Calculated properties

compound & space group & method & result \\
\hline
Zn$_2$P$_2$Se$_6$ & R-3 & r²SCAN+rVV10 & density 4.86 g/cm³; energy above competing phases -14 meV/atom; cohesive energy 3.05 eV/atom \\
CaNiAl4As2 & R-3m & r2SCAN & density 3.92 g/cm³; energy above competing phases 26 meV/atom; cohesive energy 4.07 eV/atom; states at Fermi level 0.14 per eV per atom \\
Na$_8$PdGa & P4/nmm & r2SCAN & density 1.84 g/cm³; energy above competing phases 26 meV/atom; cohesive energy 1.67 eV/atom; states at Fermi level 0.39 per eV per atom \\
CaB$_2$C$_{16}$ & Cm & r2SCAN & density 1.92 g/cm³; energy above competing phases 39 meV/atom; cohesive energy 7.25 eV/atom; states at Fermi level 0.01 per eV per atom \\
InAlO$_3$ & Pna2$_1$ & r2SCAN & density 5.57 g/cm³; energy above competing phases 80 meV/atom; cohesive energy 5.39 eV/atom \\
Au2Zn3 & P-3m1 & r²SCAN+rVV10 & density 11.59 g/cm³; energy above competing phases 21 meV/atom; cohesive energy 2.72 eV/atom; states at Fermi level 0.29 per eV per atom \\
BaBC7 & Amm2 & r2SCAN & density 3.27 g/cm³; energy above competing phases 26 meV/atom; cohesive energy 7.01 eV/atom; states at Fermi level 0.22 per eV per atom \\
Ag$_3$Mg$_2$O$_3$ & R-3m & r2SCAN & density 7.22 g/cm³; energy above competing phases 64 meV/atom; cohesive energy 4.06 eV/atom; states at Fermi level 0.17 per eV per atom \\
Au$_4$Al$_3$ & R-3m & r2SCAN & density 11.98 g/cm³; cohesive energy 3.80 eV/atom; states at Fermi level 0.287 per eV per atom \\
InBi & P-6m2 & r²SCAN+rVV10 & density 9.05 g/cm³; energy above competing phases 86 meV/atom; cohesive energy 2.55 eV/atom; states at Fermi level 0.45 per eV per atom \\
Au$_2$SnSb & Pmn2$_1$ & r2SCAN & density 11.03 g/cm³; energy above competing phases 4 meV/atom; cohesive energy 3.25 eV/atom; states at Fermi level 0.32 per eV per atom \\
Tm(OH)$_2$Cl & Pnma & r²SCAN+D4 & density 5.84 g/cm³; energy above competing phases -46 meV/atom \\